Simulation summary

When the CHOH/Cu(111) adsorption system is calculated with rev-vdW-DF2, the d_min(C–Cu), adsorbate C to surface Cu is 2.02 Å, the d(C–H) in the adsorbate is 1.10 Å, the d(C–O) in the adsorbate is 1.35 Å and the d(O–H) in the adsorbate is 0.99 Å.